Computed values

## GaBAs2 (P3m1), (11-20) surface, 3.7 Å film
PBEsol+D3(BJ) results
electron affinity: 4.05 eV

## NaIrS2(10-10) slab (P-3m1), 9.4 Å film
SCAN results
electron affinity: 4.40 eV